First-principles data

formula; space group; case; theory; remark; result
hydroxylated rutile SnO2(110), with 4.7 terminal OH and 4.7 bridging OH per nm²; -; ordered monolayer of the silanetriol C10H7F17O3Si (O-H* + R-Si(OH)3 → O-Si(OH)2R* + H2O, R = 1H,1H,2H,2H-perfluorodecyl), 2.33 molecules per nm², 1 per cell; rev-vdW-DF2; "sensitive to the slab's thickness; the silanes aren't cross-linked"; "number of gauche defects in the chains 0 per cell; mean molecule–substrate bond count 1 per molecule; Si(molecule)–O(surface) bond length 1.71 Å"
the transition state for diffusion of F into the Co/Si-terminated CoSi2(110) surface; -; the most weakly bound atom of an adsorbed layer of 9.9 F atoms/nm² (8 per cell), with the others left on the surface, between its most stable site on the surface and that up to 2.15 Å deep; rev-vdW-DF2; "the layer reconstructs the surface, and other reconstructions may be lower; the saddle leads to a state with another adatom moved"; "largest shift in a host atom's position caused by all fluorine atoms in the cell 1.59 Å; total host strain energy E_strain from all F atoms in the cell 5.34 eV"
Sc single atom on a free-standing 1H-MoTe2 monolayer with a single O-for-Te substitution in the top Te layer; -; -; HSE06+rVV10 on r²SCAN+rVV10 geometries; "not checked against measurements; a trap on the path costs more to leave; from below, a trap on the path costs more to leave; the highest hop lies on one face, not in the crossing"; "through-sheet diffusion barrier from above, starting at the landing site 2.46 eV; permeation barrier through the sheet from the lower side, relative to the adsorption site where the atom lands 0.59 eV"
Re; P63/mmc; in shear on (0001) along [2-1-10], other stresses relaxed; PBEsol; in r2SCAN the structure is unstable, or nearly so, even before it's strained; "true stress in shear at 1.4% strain 2.46 GPa; true stress in shear at 3.5% strain 6.07 GPa; true stress in shear at 7% strain 11.8 GPa; true stress in shear at 10.5% strain 16.4 GPa; true stress in shear at 12.2% strain 17.8 GPa; true stress in shear at 14% strain 18.2 GPa"
gas-phase reaction Ta(CH3O)5 + HCl → Ta(CH3O)4Cl + CH3OH; -; -; transition-state theory with Eckart tunneling on ωB97M-V//ωB97X-D3(BJ); "this method missed its lab check on rates; overstated, as the saddle lies below the reactants"; "decadic logarithm of the fraction of reactive collisions in the infinite-pressure limit at 100 °C -1.0; decadic logarithm of the fraction of reactive collisions in the infinite-pressure limit at 200 °C -1.8; decadic logarithm of the fraction of reactive collisions in the infinite-pressure limit at 300 °C -2.2; decadic logarithm of the fraction of reactive collisions in the infinite-pressure limit at 400 °C -2.6"
gas-phase dissociative ionization e⁻ + CoCp(chd) → CoCp⁺ + chd + 2 e⁻; -; chd: 1,3-cyclohexadiene; PBE0-D3(BJ)//ωB97X-D3(BJ); "not checked against measurements; the double hybrid and the other functionals disagree"; thermodynamic threshold (T = 0 K) 9.02 eV
Mo(110) with no preadsorbed species; -; band of the antisymmetric C-H stretch of CH3 bonded to In (2 modes per cell) at the reacting site after the step InMe3 → InMe2* + Me*, in-plane cell area of 1.1 nm²; r²SCAN+rVV10; "such values missed their lab check in r2SCAN+rVV10; the product may have lower forms"; "position of the band's lowest-lying mode in the harmonic approximation 3123 cm-1; harmonic wave number of the uppermost mode in the band 3137 cm-1"
F diffusion in fcc Rh (bulk); -; -; PBEsol; the same calculation in r2SCAN missed its lab check; sum of migration energy and any defect formation energy 2.47 eV